Calculated properties

SnCuHf (space group P31m, trigonal) by HSE06 => electronic density of states near the Fermi level (within about 0.4 eV) 0.338 states/eV per atom